DFT results

DFT-r2SCAN predicts that Ba2Al7Sn (P-4m2) has a phonon resistivity ρ_ph perpendicular to c at T = 300 K of 13.78 μΩ·cm, a c-axis resistivity due to electron-phonon scattering at 300 K of 117.7 μΩ·cm, a λ of 0.343 and a conduction-electron mean free path at 300 K of 11.55 nm.

DFT-r2SCAN gives RuCoPbO6 (P312) (at 8 GPa) a wavenumber of the lowest-lying optical phonon at the Brillouin zone centre (negative if imaginary) of 103.4 cm-1.